V8Ni in I4/mmm, (100) surface, 17.4 Å film; DFT (r2SCAN) (remark: doubtful: the cells may be in different spin or electronic states, so their differences needn't come from the stated change); electronic density of states near the Fermi level (within about 0.2 eV): 1.202 states/eV per atom
tetragonal ScPd5Ag2 in I4/mmm, no. 139, (100) surface, t_film = 4.0 Å; hybrid DFT (HSE06); electronic density of states near the Fermi level (within about 0.2 eV): 0.248 states/eV per atom
trigonal La3As2S in P-3m1, no. 164; optPBE-vdW; electronic density of states near the Fermi level (within about 0.2 eV): 0.357 states/eV per atom
tetragonal MgLa2N2 in I4/mmm, no. 139; HISS+SOC; electronic density of states near the Fermi level (within about 0.2 eV): 0.263 states/eV per atom
Y2Au in Pnma, (001) surface, 13.3 Å film; hybrid DFT (HSE06); electronic density of states near the Fermi level (within about 0.2 eV): 0.714 states/eV per atom
Mg4RhNi in P4/mmm, (110) surface, 6.6 Å film; hybrid DFT (HSE06) (remark: doubtful); electronic density of states near the Fermi level (within about 0.2 eV): 0.455 states/eV per atom
tetragonal CaAl4 in I4/mmm, no. 139, (100) surface, t_film = 4.3 Å; DFT (r2SCAN) (remark: doubtful); electronic density of states near the Fermi level (within about 0.2 eV): 0.510 states/eV per atom
TiNb2Mo in Fm-3m, (110) surface, 6.8 Å film; r²SCAN+SOC; electronic density of states near the Fermi level (within about 0.2 eV): 1.367 states/eV per atom